Bi2SbSe4 (Imma) by DFT-HSE06 => minimum optical phonon frequency ω_min at the Γ point (imaginary modes negative) -104.6 cm⁻¹
Cs2BaZn2Se4 (C2/m) by DFT-PBEsol => minimum optical phonon frequency ω_min at the Γ point (imaginary modes negative) 36.94 cm⁻¹